When Ca4IrAg in #15 is calculated with DFT-r2SCAN, the Vzz(Ag) is 3.10 ×10²¹ V/m² and the Ag-site field-gradient asymmetry parameter is 0.79.
When K2UOSe3 in #71 is calculated with r2SCAN+rVV10, the Vzz(K) is 0.74 ×10²¹ V/m², the K-site field-gradient asymmetry parameter is 0.64, the magnitude of e²qQ/h at the K site is 1.07 MHz, the frequency of the uppermost K NQR line is 0.573 MHz, the Vzz(O) is 1.78 ×10²¹ V/m² and the O-site field-gradient asymmetry parameter is 0.98.
When Mg(H2PO2)2·6H2O in #137 is calculated with r2SCAN+rVV10, the Vzz(Mg) is -0.33 ×10²¹ V/m², the Mg-site field-gradient asymmetry parameter is 0.00, the magnitude of e²qQ/h at the Mg site is 1.60 MHz, the frequency of the uppermost Mg NQR line is 0.481 MHz, the Vzz(P) is -1.71 ×10²¹ V/m² and the P-site field-gradient asymmetry parameter is 0.56.
We ran r2SCAN+rVV10 on Ba6Bi3As in #14 and found that its Vzz(As) is 4.21 ×10²¹ V/m², its As-site field-gradient asymmetry parameter is 0.45, its magnitude of e²qQ/h at the As site is 31.7 MHz and its frequency of the uppermost As NQR line is 16.4 MHz.
When Ta2P3Se8 in Pbam is calculated with r2SCAN+rVV10, the Vzz(Ta) is 17.6 ×10²¹ V/m², the Ta-site field-gradient asymmetry parameter is 0.20, the magnitude of e²qQ/h at the Ta site is 1345 MHz and the frequency of the uppermost Ta NQR line is 287 MHz.
We ran DFT-r2SCAN on TiCu3Zn4 in #123 and found that its Vzz(Ti) is 0.81 ×10²¹ V/m², its Ti-site field-gradient asymmetry parameter is 0.00, its magnitude of e²qQ/h at the Ti site is 4.83 MHz, its frequency of the uppermost Ti NQR line is 1.03 MHz, its Vzz(Zn) is 1.95 ×10²¹ V/m² and its Zn-site field-gradient asymmetry parameter is 0.26.
We ran DFT-r2SCAN on ScNbSi in I4/mmm and found that its Vzz(Sc) is -2.11 ×10²¹ V/m², its Sc-site field-gradient asymmetry parameter is 0.00, its magnitude of e²qQ/h at the Sc site is 11.2 MHz, its frequency of the uppermost Sc NQR line is 2.40 MHz, its Vzz(Nb) is 2.79 ×10²¹ V/m² and its Nb-site field-gradient asymmetry parameter is 0.37.
We ran r2SCAN+U on KPb2UBr8 in #10 and found that its Vzz(K) is 0.45 ×10²¹ V/m², its K-site field-gradient asymmetry parameter is 0.89, its magnitude of e²qQ/h at the K site is 0.656 MHz, its frequency of the uppermost K NQR line is 0.368 MHz, its Vzz(Pb) is -7.89 ×10²¹ V/m² and its Pb-site field-gradient asymmetry parameter is 0.37.
When C10H20N2NiS4 in #14 is calculated with r2SCAN+rVV10, the Vzz(N) is -6.81 ×10²¹ V/m², the N-site field-gradient asymmetry parameter is 0.03, the magnitude of e²qQ/h at the N site is 3.36 MHz, the frequency of the uppermost N NQR line is 2.54 MHz, the Vzz(Ni) is -16.4 ×10²¹ V/m² and the Ni-site field-gradient asymmetry parameter is 0.09.
When RbCN5O3 in #14 is calculated with DFT-r2SCAN, the Vzz(Rb) is 2.24 ×10²¹ V/m², the Rb-site field-gradient asymmetry parameter is 0.98, the magnitude of e²qQ/h at the Rb site is 7.23 MHz, the frequency of the uppermost Rb NQR line is 4.16 MHz, the Vzz(C) is 1.43 ×10²¹ V/m² and the C-site field-gradient asymmetry parameter is 0.34.
We ran r2SCAN+rVV10 on C18H9BO3 in #15 and found that its Vzz(B) is 3.99 ×10²¹ V/m², its B-site field-gradient asymmetry parameter is 0.00, its magnitude of e²qQ/h at the B site is 3.91 MHz and its frequency of the uppermost B NQR line is 1.96 MHz.
We ran DFT-r2SCAN on Ca3Al in #62 and found that its Vzz(Al) is 1.87 ×10²¹ V/m², its Al-site field-gradient asymmetry parameter is 0.66, its magnitude of e²qQ/h at the Al site is 6.62 MHz and its frequency of the uppermost Al NQR line is 1.85 MHz.
When Pb2(CO3)F2 in #60 is calculated with DFT-r2SCAN, the Vzz(Pb) is -8.40 ×10²¹ V/m², the Pb-site field-gradient asymmetry parameter is 0.90, the Vzz(C) is 2.89 ×10²¹ V/m², the C-site field-gradient asymmetry parameter is 0.09, the Vzz(F) is 2.23 ×10²¹ V/m² and the F-site field-gradient asymmetry parameter is 0.72.
We ran DFT-r2SCAN on Ba2Ga2Ge2P in #12 and found that its Vzz(P) is 8.22 ×10²¹ V/m² and its P-site field-gradient asymmetry parameter is 0.42.
We ran DFT-r2SCAN on FeRh3Ir in #11 and found that its Vzz(Fe) is 0.84 ×10²¹ V/m² and its Fe-site field-gradient asymmetry parameter is 0.39.
When Rb4AgCd3F12 in #229 is calculated with DFT-r2SCAN, the Vzz(Cd) is 6.95 ×10²¹ V/m² and the Cd-site field-gradient asymmetry parameter is 0.00.
We ran DFT-r2SCAN on La2Ni4AlP3 in #115 and found that its Vzz(La) is -7.57 ×10²¹ V/m², its La-site field-gradient asymmetry parameter is 0.61, its magnitude of e²qQ/h at the La site is 37.7 MHz, its frequency of the uppermost La NQR line is 7.76 MHz, its Vzz(Al) is -3.41 ×10²¹ V/m² and its Al-site field-gradient asymmetry parameter is 0.00.
When Ti4SiC2 in #63 is calculated with DFT-r2SCAN, the Vzz(Si) is 2.20 ×10²¹ V/m², the Si-site field-gradient asymmetry parameter is 0.31, the Vzz(C) is -0.48 ×10²¹ V/m² and the C-site field-gradient asymmetry parameter is 0.44.
We ran DFT-r2SCAN on Cr2VS4 in Pbam and found that its Vzz(Cr) is -2.99 ×10²¹ V/m², its Cr-site field-gradient asymmetry parameter is 0.51, its magnitude of e²qQ/h at the Cr site is 10.9 MHz, its frequency of the uppermost Cr NQR line is 5.66 MHz, its Vzz(V) is -2.16 ×10²¹ V/m² and its V-site field-gradient asymmetry parameter is 0.60.
When Na2Mn2VSe6 in #12 is calculated with DFT-r2SCAN, the Vzz(Na) is -0.41 ×10²¹ V/m², the Na-site field-gradient asymmetry parameter is 0.33, the magnitude of e²qQ/h at the Na site is 1.02 MHz, the frequency of the uppermost Na NQR line is 0.520 MHz, the Vzz(Mn) is 0.83 ×10²¹ V/m² and the Mn-site field-gradient asymmetry parameter is 0.39.
When Fr2PuO5 in #123 is calculated with r2SCAN+U, the Vzz(Fr) is 25.7 ×10²¹ V/m² and the Fr-site field-gradient asymmetry parameter is 0.55.
We ran r2SCAN+rVV10 on Rb2YPuSe4 in #10 and found that its Vzz(Y) is 1.66 ×10²¹ V/m² and its Y-site field-gradient asymmetry parameter is 0.11.
When Cs2AgCuBr4Cl2 in #139 is calculated with r2SCAN+U+rVV10, the Vzz(Cs) is 0.32 ×10²¹ V/m², the Cs-site field-gradient asymmetry parameter is 0.00, the magnitude of e²qQ/h at the Cs site is 0.026 MHz, the frequency of the uppermost Cs NQR line is 0.006 MHz, the Vzz(Ag) is -7.76 ×10²¹ V/m² and the Ag-site field-gradient asymmetry parameter is 0.00.
When Ag6VF12 in R-3 is calculated with DFT-r2SCAN, the Vzz(Ag) is 3.95 ×10²¹ V/m², the Ag-site field-gradient asymmetry parameter is 0.75, the Vzz(V) is 2.91 ×10²¹ V/m², the V-site field-gradient asymmetry parameter is 0.00, the magnitude of e²qQ/h at the V site is 3.66 MHz and the frequency of the uppermost V NQR line is 0.785 MHz.